DFT results

1. rutile GeO$_2$ in P4$_2$/mnm, Ge-site Os, charge state +2: r²SCAN Bader charge of O (mean over 6 atoms 1.9 Å from the defect's centre) -1.08 e, Bader charge of Ge (mean over 2 atoms 3.0 Å from the defect's centre) 2.58 e, Bader charge of O (mean over 4 atoms 3.3 Å from the defect's centre) -1.28 e, Bader charge of O (mean over 3 atoms 3.5 Å from the defect's centre) -1.28 e, Bader charge of Ge (mean over 2 atoms 3.5 Å from the defect's centre) 2.59 e
2. tetragonal C1 N1 Ti2 in I4$_1$/amd, K diffusion via vacancies, ordered alloy, substitutional on the Ti site, paired with a Ti vacancy: RPBE on r2SCAN geometries (remark: not checked against measurements; activation energies built on it missed their lab check) migration barrier (in all three dimensions) 4.58 eV, top of the highest hop in which the guest moves (above the lowest guest-vacancy pair) 2.87 eV
3. near-interface Si dangling bond backed by three Si, HfSiO$_4$ on Si(001), 0.5 Å into the Si from interface 2, the lower (001) face of Si against HfSiO4, total charge 0, reaction: Si-Cl + H2O → Si-OH + HCl: r2SCAN+rVV10 (remark: one path at one site in one model; the climb out of an intermediate well exceeds this barrier; more than one step, with one saddle converged; not checked against measurements) reverse barrier 0.09 eV
4. gas-phase dissociative ionization e⁻ + MgCp(OtBu) → Mg(OtBu) + Cp⁺ + 2 e⁻: B2GP-PLYP-D3(BJ)//ωB97X-D3(BJ) (remark: not checked against measurements) thermochemical threshold energy at 0 K 11.72 eV